Computed values

Q: What does rVV10 give for Sn2TiS3Se3 (space group R3)?
A: The lowest optical phonon at the zone centre (negative if imaginary) is 52.09 cm⁻¹.

Q: What does DFT-PBEsol give for HfLi2 (space group P6/mmm)?
A: The resistivity times mean free path, ρλ (mean over directions) is 12.83 10⁻¹⁶ Ω m², the resistivity times mean free path, ρλ (in the basal plane) is 15.73 10⁻¹⁶ Ω m², the resistivity times mean free path, ρλ (along c) is 9.378 10⁻¹⁶ Ω m², the Poisson's ratio (Hill average) is 0.235, the longitudinal speed of sound in a polycrystal is 3.575 km/s and the transverse speed of sound in a polycrystal is 2.104 km/s.

Q: What does r2SCAN+rVV10 give for Zr6Ti4ZnAg (space group I4/mmm)?
A: The computed band gap is 0.00 eV.

Task: estimate the Stillinger-Weber (force field) result for ZnHg5S2Te4 (space group P3m1).
Answer: volume 29.7 Å³/atom

Q: What does GW (G₀W₀@PBEsol) give for MgCd3S4 (space group I-42m)?
A: The computed band gap is 2.59 eV.

Q: What does DFT-PBEsol give for Sn5S3Se2 (space group R-3m)?
A: The lowest optical phonon at the zone centre (negative if imaginary) is 29.51 cm⁻¹.

Task: estimate the DFT-HSE06 result for YHf2B6 (space group P6/mmm).
Answer: density of states within about 0.2 eV of the Fermi level 0.126 states/eV per atom

Task: estimate the DFT (LDA) result for SrMgIn2 (space group Fm-3m).
Answer: volume 25.5 Å³/atom

Task: estimate the GW (G₀W₀@HSE06) result for HfSiO4 (hafnium silicate) (space group P63mc) (on the lattice of TiSiO4).
Answer: computed smallest direct gap 7.652 eV

Task: estimate the DFT-r2SCAN result for KTlS3 (space group Cmc21).
Answer: hole mass (harmonic mean over directions) 1.200 m_e

Task: estimate the r2SCAN+D3(BJ)-ATM result for ScAlO3 (scandium aluminate) (space group P21/m) (remark: without LO-TO splitting).
Answer: highest zone-center phonon 818 cm-1

Task: estimate the SevenNet-l3i5 (machine-learned potential) result for Ba2Sc2P2C (space group I4/mmm) (remark: doubtful: it relaxed to a cell whose proportions differ from the given one's by over 8%).
Answer: formation energy -0.98 eV/atom

Task: estimate the DFT (LDA) result for Co2ZrGe2 (space group I4/mmm) (+1.6% biaxial strain in the (110) plane).
Answer: volume 14.0 Å³/atom

Q: What does TM give for D1a TiCu4?
A: The volume is 12.2 Å³/atom.

Q: What does DFT-r2SCAN give for Al4NP3 (space group P-4m2) (on the lattice of Ga4NP3)?
A: The mean distance to the nearest neighbour is 2.230 Å and the mean distance from the Al site to its 4 nearest neighbours is 2.268 Å.

Q: What does DFT-HSE06 give for TaIrSi (space group F-43m)?
A: The bulk modulus is 237 GPa.

Task: estimate the DFT-r2SCAN result for In2Al2N3As (space group Pmm2).
Answer: lowest optical phonon at the zone centre (negative if imaginary) 73.39 cm⁻¹

Task: estimate the DFT-r2SCAN result for Li2AuAs (space group P63/mmc).
Answer: density 7.043 g/cm³, mean distance to the nearest neighbour 2.598 Å, lattice constant a 4.425 Å, lattice constant c 7.946 Å and mean distance from the Au site to its 3 nearest neighbours 2.555 Å

Q: What does DFT-r2SCAN give for InAl3N3As (space group Pm)?
A: The mean distance from the As site to its 4 nearest neighbours is 2.356 Å.

Q: What does DFT-r2SCAN give for Cu2ZnSnS4 (CZTS) (space group I-4) (+3% uniaxial strain along [001])?
A: The computed band gap is 0.47 eV.

Q: What does OFR2 give for ScIn2AlN4 (space group Cmmm)?
A: The volume is 11.3 Å³/atom.

Task: estimate the DFT-HSE06 result for Al2S2Te (space group I41md).
Answer: hole mass (harmonic mean over directions) 1.721 m_e, shear modulus (Hill average) 21.35 GPa, Young's modulus (Hill average) 51.54 GPa, elastic constant C11 65.65 GPa, elastic constant C12 9.39 GPa and elastic constant C13 15.23 GPa

Q: What does DFT-PBEsol give for LaMoN3 (space group Pmc21) (+1.6% uniaxial strain along [010])?
A: The volume is 12.9 Å³/atom.

Q: What does DFT (LDA) give for B1 magnesium selenide?
A: The volume is 19.6 Å³/atom.